First-principles data

According to DFT (r2SCAN), a monoclinic Y₄Se₃S₂(201) slab in C2/m has a WF of 3.25 eV.
At the DFT (r2SCAN) level, scheelite-type HfGeO₄ shows a depth of the electron polaron state below the conduction band minimum of 2.04 eV and an EST (electron) of 0.56 eV.
At the DFT (r2SCAN) level, orthorhombic Nb₅Si₄ in Pnma shows a mean atomic volume of 15.8 Å³/atom.
At the SCAN level, monoclinic RuLaBa₂O₆ in C2/m shows a ρ_calc of 6.51 g/cc.
At the DFT (r2SCAN) level, coesite (SiO2) in C2/c shows a ρ_calc of 2.90 g/cc, a formation energy ΔEcp relative to the most competing phases of 14 meV per atom and an E_coh per atom of 6.46 eV per atom. As measured, it has a density of 2270 kg/m³, or 2.27 g/cm³ (α tridymite) and a cohesive energy of 6.3685 eV per atom (coesite, 0 K).
According to DFT (r2SCAN), an isolated Ge solute atom in hexagonal GaZr₂C in P6₃/mmc has a heat of solution of germanium on the carbon sublattice of 1.28 eV, a heat of solution of germanium on the carbon sublattice at the solubility limit of 2.66 eV and a ΔV per Ge-for-C substitution of 15.2 Å³.
According to hybrid DFT (HSE06), triclinic TaRh₇Se₃₆Cl₂₄ in P1 has a calculated lowest direct bandgap of 1.15 eV.
According to HSEsol, orthorhombic InNaK₂As₂ in Ibam has a formation energy per atom of -0.58 eV per atom.
According to DFT (r2SCAN), the neutral S vacancy in orthorhombic AlCdSbS in Pna2₁ (S-rich) has an E_form of 3.65 eV.
According to r2SCAN (on a learned potential's structures, which DFT didn't relax again where its forces were small, with any size correction from that potential's own relaxations), rhombohedral SnIn₂ZnO₆ in R3 (ion: O, by: vacancy, directions: 3) has an activation barrier for oxygen vacancy migration in three dimensions of 1.12 eV.
At the hybrid DFT (HSE06) level, tetragonal Ba₆Ga₂O₁₀ in I4/m (carriers: electrons) shows a minimum eigenvalue of the electron effective mass tensor at the HSE06 level of 0.74 m0, a me* (HSE06, heaviest direction) of 2.61 m0, an assured DOS mass md* for electrons from HSE06 of 2.42 m0, an n-type Fermi surface complexity factor Nv*K* from HSE06 of 2.3, an assured Nv*K* for electrons (HSE06) of 2.3 and a smallest HSE06-calculated vertical energy difference between the electron band and the next band near the CB edge of 1.69 eV.
According to DFT (r2SCAN), an alpha-ThSi2-type LaGe₂(107) slab has a surface energy per unit area of 0.65 J/m2.